Simulation summary

crystal & space group & system & functional & result \\
\hline
Ni1 Si1 & #62 & V_Ni-mediated Ga_Ni diffusion, orthorhombic & r²SCAN & energy barrier for migration along [0 1 0] 2.25 eV; highest saddle-point energy for solute jumps 1.15 eV; upper bound for the barrier height of long-range 3-D migration 2.43 eV \\
As2 Ba1(011) & #7 & terminated by As over As & r²SCAN+rVV10 & vacuum work function 3.43 eV \\
BaMgO2 & P4/nmm & F on O's site, site 2c at 0.25 0.25 0.66 & r²SCAN with HSE06 band edges & (0/+1) defect level above the top of the valence band 4.17 eV; (0/+1) defect level below the bottom of the conduction band 0.02 eV \\
O3 Te1(010) & #52 & terminated by half a layer of O over O and Te, from the bulk band edges & r²SCAN & ionization potential 9.60 eV \\